DFT results

When a Zn atom (bonded to 5 O; 2.97 Å from the defect) at interstitial H (charge -1; as H on metal; nearest metals Zn at 1.6 Å, Ga at 1.7 Å, Zn at 3.0 Å, Zn at 3.2 Å and Ga at 3.3 Å) in InGaZnO4 (amorphous) is calculated with r2SCAN meta-GGA (remark: such values missed their lab check; a learned potential made the glass; usually not the lowest form at this charge; the sign means little, as η is near 1), the quadrupole coupling C_Q of ⁶⁷Zn is -12.2 MHz and the field-gradient asymmetry η is 0.99.